| formula | symmetry | system | theory | result |
|---|---|---|---|---|
| SrPtGe3 | Fmm2 | - | HSE06 hybrid DFT | density of states within about 0.4 eV of the Fermi level 0.276 states/eV per atom |
| Hf2ZnCd | P4/mmm | constrained to the Hf2ZnIn lattice | SCAN | density of states within about 0.2 eV of the Fermi level 0.864 states/eV per atom; mean Fermi velocity 4.061 10⁵ m/s |
| PtPd6Cu | Fm-3m | - | r2SCAN meta-GGA | lattice constant a 7.756 Å; density 12.77 g/cm³; mean distance to the nearest neighbour 2.742 Å |
| MoCo2 | Immm | +3% biaxial (001) strain at constant perpendicular cell length | DFT (PBEsol) | net moment 0.44 μB/atom |
| GaAl6BN8 | F-43m | at 6 GPa | r2SCAN meta-GGA | lattice constant a 8.536 Å; density 3.786 g/cm³; mean distance to the nearest neighbour 1.792 Å; shortest distance from Ga to its first shell of neighbours 1.887 Å; longest distance from Ga to its first shell of neighbours 1.887 Å; change in volume -2.552 % |
| InGa2Zn | Pmmm | - | optB88-vdW | density of states within about 0.2 eV of the Fermi level 0.372 states/eV per atom; mean Fermi velocity 9.973 10⁵ m/s |
| Sr2Li2HfSe5 | C2/m | -0.5% biaxial strain in the (001) plane | DFT-LDA | computed smallest direct gap 0.909 eV |
| alpha-WC | - | [0001]–[11-20] shear strain: +6.75% | MACE-MPA-0 (machine-learned potential) | energy relative to the unstrained cell 33.10 meV/atom; shear stress 14.98 GPa |